First-principles data

HSE06 at r²SCAN's lattice run on hexagonal La2O3 [P-3m1], Ge on La's site next to interstitial O, charge -1, C1 but nearly Cs symmetry, local vibrational mode: the 3rd highest of 5, mostly of atoms other than the defect's O (remark: its lab check passed, but had no case like this; the structure may be metastable in r2SCAN; the structure changed as it relaxed) finished: harmonic vibrational wavenumber = 661 cm-1
r²SCAN+rVV10 run on amorphous SiO2 with 4.1 OH per nm², band of the antisymmetric C-H stretch of CH3 bonded to Si (4 modes per cell) at the reacting site after the step O-H* + SiMe3(OMe) → O-SiMe2(OMe)* + CH4, 1.5 nm² cell (remark: such values missed their lab check in r2SCAN+rVV10; one small patch, and a learned potential made the glass; the product may have lower forms) finished: intensity-weighted mean harmonic frequency = 3110 cm-1, fundamental frequency in the Morse oscillator model = 2984 cm-1, harmonic vibrational frequency upon H-to-D isotopic substitution = 2300 cm-1
r2SCAN run on cubic Y2O3 [Ia-3], complex formed by oxygen-site nitrogen and yttrium-site silicon, charge +2, C1 symmetry, local vibrational mode: the 5th highest of 5, mainly a stretch of O-N (remark: its lab check passed, but had no case like this; may lie within the host's longitudinal optical band) finished: harmonic vibrational wavenumber = 655 cm-1, localised-mode wavenumber in the harmonic approximation for ¹⁵N rather than ¹⁴N on the defect's N site = 647 cm-1, harmonic frequency ω with an O atom 1.60 Å away from the defect's N labeled as ¹⁸O instead of ¹⁶O = 636 cm-1
r2SCAN run on cubic diamond (C), complex formed by a substitutional boron dopant and a substitutional magnesium dopant, charge +1, C3v symmetry, local vibrational mode: the only one, 2-fold degenerate finished: harmonic vibrational wavenumber = 1379 cm-1, harmonic frequency from the reduced set of displacements used to compare functionals = 1382 cm-1, ω_harm (defect B: ¹¹B → ¹⁰B) = 1399 cm-1
rev-vdW-DF2 run on clean Mo(110), band of the symmetric Ru-C stretch of CH bonded to two C and Ru (mixed with the symmetric Mo-Ru stretch of Ru bonded to five C and four Mo; one mode per cell) at the reacting site after the step RuCp2 → Ru(C5H5)* + C5H5*, supercell cross-section 1.1 nm² (remark: such values missed their lab check in r2SCAN+rVV10; the product may have lower forms) finished: ω_harm = 302 cm-1
rev-vdW-DF2 run on clean Rh(111), band of the in-plane vibration of H bonded to three Rh (the higher in wavenumber of 2 such; one mode per cell) at the reacting site before the step NMe2* + H* → HNMe2 (earlier: HNMe2 dissociates at a bond to H), supercell cross-section 1.0 nm² (remark: such values missed their lab check in r2SCAN+rVV10) finished: ω_harm = 810 cm-1
r2SCAN run on zincite (ZnO), complex formed by oxygen-site sulfur and a vacant zinc site, charge -2, Cs symmetry, further mode above the host's phonon bands: the 3rd highest of 3, largest on an O with 3 Zn as neighbours finished: harmonic vibrational wavenumber = 614 cm-1
PBEsol run on amorphous HfO2 with 6.7 OH per nm², band of the Hf-Cl stretch of Cl bonded to Hf (mixed with the antisymmetric Hf-O stretch of OH bonded to two Hf; one mode per cell) at the reacting site after the step O-H* + HfCl4 → O-HfCl3* + HCl, 1.2 nm² cell (remark: such values missed their lab check in r2SCAN+rVV10; one small patch, and a learned potential made the glass; the product may have lower forms; less sure, as it couples to atoms that were held) finished: ω_harm = 370 cm-1
r²SCAN+rVV10 run on 4H-SiC(0001), with one OH on each top Si atom, band of the bend of OH bonded to Si (the 2nd highest in wavenumber of 4 such; one mode per cell) at the reacting site after the step O-H* + Hf(NMe2)4 → O-Hf(NMe2)3* + HNMe2, 1.0 nm² cell (remark: an idealized termination; the product may have lower forms) finished: ω_harm = 1006 cm-1, harmonic vibrational frequency upon H-to-D isotopic substitution = 743 cm-1
r2SCAN run on cubic InP [F-43m], complex formed by a phosphorus-on-indium antisite and a vacant indium site, charge -1, Cs symmetry, local vibrational mode: the 10th highest of 10 found about its light atoms, in a phonon gap (remark: its lab check passed, but had no case like this; further local modes may be missing) finished: harmonic vibrational wavenumber = 187 cm-1
rev-vdW-DF2 run on bare Ir(111), band of the skeletal bend at C bonded to three C (mixed with the skeletal bend at CH bonded to two C and Ir; skeletal bend at CH bonded to two C and Pt; one mode per cell) at the reacting site after the step Pt(MeCp)Me3 → Pt(MeCp)Me2* + Me*, 1.0 nm² cell (remark: such values missed their lab check in r2SCAN+rVV10; other bonds also changed, which the equation doesn't show; the product may have lower forms) finished: ω_harm = 358 cm-1
rev-vdW-DF2 run on clean Pt(111), band of the antisymmetric Pt-O stretch of O bonded to three Pt (2 modes per cell) at the reacting site after the step MoO2Cl2 → MoOCl2* + O*, supercell cross-section 1.1 nm² (remark: such values missed their lab check in r2SCAN+rVV10; the product may have lower forms) finished: intensity-weighted mean harmonic frequency = 374 cm-1